{"formula": "tetragonal Cu2InBS4", "sg": "I-4, no. 82", "case": "hole carriers", "xc": "r2SCAN with spin–orbit coupling", "thermopower S with 1e+18 carriers/cm³ at 600 K [μV K⁻¹]": 797, "thermopower S with 1e+19 carriers/cm³ at 600 K [μV K⁻¹]": 599, "thermopower S with 1e+20 carriers/cm³ at 600 K [μV K⁻¹]": 400, "thermopower S with 1e+21 carriers/cm³ at 600 K [μV K⁻¹]": 204}
{"formula": "monoclinic Na2Cr2TiS6", "sg": "C2/m, no. 12", "case": "calculated at 300 K", "xc": "r2SCAN meta-GGA", "cubic-to-harmonic force ratio in percent at classical thermal displacements": 19, "100 × τ_4ph⁻¹/τ_total⁻¹ for heat-carrying modes": 11, "wave-like tunneling share of κ_L in percent": 10}
{"formula": "chalcopyrite cadmium tin phosphide", "xc": "r2SCAN+rVV10", "pressure coefficient dω/dp of the highest optical phonon [cm-1/GPa]": 6.7, "γ_i of the highest-frequency mode": 1.29, "minimum mode Grüneisen parameter for frequencies at or above 50 cm-1": -1.8, "K [GPa]": 68}
{"formula": "orthorhombic scandium(III) sulfide", "sg": "Fddd, no. 70", "xc": "HSE06 with spin–orbit coupling", "intrinsic Seebeck coefficient at 900 K [μV K⁻¹]": -332}